Simulation summary

When P2PbRb4 (space group No. 166) is calculated with MACE-MPA-0 (machine-learned potential) (remark: without LO-TO splitting), the highest phonon wavenumber at q = 0 (without LO–TO splitting) is 237 1/cm.

When Rb2ZnGeS4 (space group I-42m) (on the lattice of Rb2ZnGeSe4) is calculated with PBEsol (remark: without LO-TO splitting), the highest phonon wavenumber at q = 0 (without LO–TO splitting) is 369 1/cm.